Formula  Space group  Case  Method  Result
RbLiSnO₂  C2/m, #12  -  r2SCAN+rVV10  rubidium electric field gradient (V_zz) -7.47 ×10²¹ V/m²; η of the EFG at Rb 0.35; magnitude of C_Q(Rb) 24.1 MHz; max. NQR freq. (Rb) 12.3 MHz; lithium electric field gradient (V_zz) 0.155 ×10²¹ V/m²; η of the EFG at Li 0.32
Lu₃SbO₇  P1̄, #2  121Sb Mössbauer spectrum  r²SCAN  average isomer shift relative to InSb 8.11 mm/s
SrPd₅P₃  Cmcm, #63  -  r²SCAN  worst-axis ρ_0λ 57.5 ×10⁻¹⁶ Ω m²
Pd₇Cu₄Zn  P3̄m1, #164  -  r²SCAN  interband ε_2 averaged over 800–2500 nm 44
La₃MgAl₂  P3̄m1, #164  -  r²SCAN  reflectance at a wavelength of 450 nm 64 %; reflectance at a wavelength of 550 nm 60 %; reflectance at a wavelength of 633 nm 58 %; reflectance at a wavelength of 650 nm 58 %
Fe₂Ni₂Ir  C2/m, #12  193Ir Mössbauer spectrum  r²SCAN  Ir isomer shift δ (vs. Ir metal) 0.76 mm/s
CaY₂Se₂S₂  P2/m, #10  -  r2SCAN+rVV10  mean Bader effective charge Q_B of Ca 1.51 e; mean Bader effective charge Q_B of Y 1.99 e; mean Bader effective charge Q_B of Se -1.37 e; mean Bader effective charge Q_B of S -1.38 e
Cd₂CoO₄  P2₁/c, #14  -  r2SCAN+U  E(VB) − E(VB−1) in the spin channel of the valence-band maximum 0.00 eV
Ca2Au3Bi  P6/mmm  -  r²SCAN  volume-normalised absorption cross-section of a small spherical particle in water over 400–700 nm 19 μm²/μm³; volume-normalised absorption cross-section of a small spherical particle in water over 700–1350 nm 9.8 μm²/μm³
Ca8In2Ga  C2/m  -  r²SCAN  bulk elastic modulus 28 GPa
Ca₂Cu₄SbAs₃  P4̄m2, #115  -  r²SCAN  C11 121 GPa; C12 66.0 GPa; C13 58.5 GPa; C33 139 GPa; C44 37.4 GPa; C66 29.9 GPa
BaBiNbO₆  P3̄1c, #163  -  r²SCAN  K/μ 2.61; v_l 4.55 km/s; sound velocity v_T (shear mode) 2.29 km/s; average sound velocity 2.57 km/s; Debye temperature 300 K; lower limit of lattice thermal conductivity 0.78 W m-1 K-1